Calculated properties

Calculations on tetragonal zirconium ruthenium antimonide (ZrRu₂Sb) in P4/mmm with HSE06 (remark: doubtful: it includes the strain energy of another functional's geometry) yield an E_form of -0.63 eV per atom.